When B20 RuGe is calculated with GGA-PBEsol, the net magnetic moment is 0.0 μB/atom. When As4 Be7 Cd1 P12 Si8 in P1 is calculated with HSE, the net magnetic moment is 0.0 μB/atom. When Nb1 S1 Te1 in R3m is calculated with r2SCAN+rVV10 (remark: the magnetic order is undecided), the net magnetic moment is 0.3 μB/atom. We ran HSE on Bi₂O₂Te (bismuth oxytelluride) in I4/mmm and found that its net magnetic moment is 0.0 μB/atom. When La1 N1 Ru2 Si2 in I4/mmm is calculated with r²SCAN, the net magnetic moment is 0.0 μB/atom. When N2 O5 Zr4 in I4cm is calculated with r²SCAN, the net magnetic moment is 0.0 μB/atom. When Ti2ZnIn in P4/mmm is calculated with r²SCAN, the net magnetic moment is 0.0 μB/atom. We ran r²SCAN on Ag16 Mg7 O32 Sn1 in I4̄ and found that its net magnetic moment is 0.0 μB/atom. When N48 Sc16 Te1 W15 in R3 is calculated with r2SCANh, the net magnetic moment is 0.0 μB/atom. We ran r2SCAN+rVV10 on Os1 Rh1 Sc2 in Fm3̄m and found that its net magnetic moment is 0.0 μB/atom. We ran r²SCAN on C1 Ge1 Hf2 in P6₃/mmc and found that its net magnetic moment is 0.0 μB/atom. When Sr2NiWO6 in I4/m is calculated with r2SCAN+U+rVV10, the net magnetic moment is 0.0 μB/atom. When Al2TeO6 in P42/mnm is calculated with HSE, the net magnetic moment is 0.0 μB/atom. When CaAl2S4 in Fddd is calculated with HSE, the net magnetic moment is 0.0 μB/atom. We ran r2SCAN+rVV10 on Ga₂S₃ (gallium(III) sulfide) in P3̄m1 and found that its net magnetic moment is 0.0 μB/atom. When In1 Mn3 Pt12 in P4/mmm is calculated with r²SCAN, the net magnetic moment is 0.9 μB/atom. We ran r²SCAN on Ga (gallium) in Cmce and found that its net magnetic moment is 0.0 μB/atom. We ran r2SCAN+rVV10 on B2 C2 Y1 in P4/mbm and found that its net magnetic moment is 0.0 μB/atom. When Al1 In17 Mo3 O36 in P1 is calculated with HSE, the net magnetic moment is 0.0 μB/atom. We ran r²SCAN on ordered CdTe₀.₇₅Se₀.₂₅ in Pmm2 and found that its net magnetic moment is 0.0 μB/atom. When Al2 Ca1 Zn10 in Fmmm is calculated with r²SCAN, the net magnetic moment is 0.0 μB/atom. When RbAg3Al2 in P6/mmm is calculated with r²SCAN, the net magnetic moment is 0.0 μB/atom. We ran r²SCAN on MgZrO₃ (magnesium zirconate) in R3c and found that its net magnetic moment is 0.0 μB/atom. When trirutile iron(II) tantalate is calculated with r²SCAN (remark: the magnetic order is undecided), the net magnetic moment is 0.4 μB/atom.